First-principles data

We ran DFT-LDA on a sheet of NbAsSe5 and found that its electronic density of states near the Fermi level (within about 0.4 eV) is 0.354 states/eV per atom.

We ran DFT (r2SCAN) on the neutral platinum vacancy (4-fold site) in La3Pt4Ge2Si2 (No. 71) (33-site supercell) and found that its avg. 1NN radial relaxation around the defect (+ outward, − inward) is 0.028 Å and its maximum host-atom displacement is 0.174 Å.

We ran PET-MAD-S 1.6+D3(BJ) (machine-learned potential) on the neutral tellurium vacancy (site 9 of 9) in BiSb5Te9 (No. 156) (45 atoms per supercell, pure elements as reference) and found that its defect formation enthalpy ΔHf is 1.85 eV.

We ran vdW-DF3-opt2 on the (001) facet of Mg3WN3 (No. 63) (slab thickness = 8.9 Å) and found that its electronic density of states near the Fermi level (within about 0.2 eV) is 0.267 states/eV per atom.

When the neutral aluminum vacancy in Co2NiCuAl4 (No. 123) (32-site supercell) is calculated with DFT (PBEsol), the electronic density of states near the Fermi level (within about 0.4 eV) is 0.550 states/eV per atom, the spin polarization near the Fermi level is -1.66 %, the total magnetization of the cell is 2.453 μB and the maximum site-projected spin moment is 0.314 μB.

We ran MACE-MPA-0 (machine-learned potential) on a sheet of ZrNbTe4 (C2/m) (1 layer) (remark: doubtful: it includes the strain energy of another functional's geometry) and found that its formation energy per atom is -0.65 eV atom⁻¹.

We ran PET-OMat-S (machine-learned potential) on the (010) facet of MgY2Te4 (No. 12) (slab thickness = 10.6 Å) and found that its γ_surf is 0.44 J/m^2.

We ran DFT (PBEsol) on platinum incorporated on the nickel sublattice (next to 2 Co, 8 Fe and 2 Ni) in Fe4CoNi3 (No. 139) (site fraction 1/12) and found that its energy of substitution is -0.22 eV.

We ran DFT (r2SCAN) on the (101) facet of IrCoGe4 (No. 123) (slab thickness = 13.3 Å) and found that its average nearest-neighbor distance ⟨dNN⟩ is 2.415 Å, its z_max − z_min of the slab's atomic positions is 11.46 Å and its minimum atomic pair distance r_min is 2.368 Å.

We ran hybrid DFT (HSE06) on Zn2CdHg4STe6 (No. 8) and found that its volumetric mass density is 6.858 g/cm3, its average nearest-neighbor distance ⟨dNN⟩ is 2.675 Å, its lattice parameter a is 14.92 Å, its b lattice parameter is 4.478 Å, its unit cell dimension c is 13.43 Å and its β (conventional cell) is 95.69 deg.

When arsenic incorporated on the silicon sublattice (site 3 of 3) in ordered Ge2.5Si1.5C3 (No. 8) (site fraction 1/9) is calculated with r²SCAN+SOC, the electronic density of states near the Fermi level (within about 0.4 eV) is 0.141 states/eV per atom.

We ran hybrid DFT (HSE06) on MoRu2Ni2 (I4mm) and found that its electronic density of states near the Fermi level (within about 0.2 eV) is 0.815 states/eV per atom.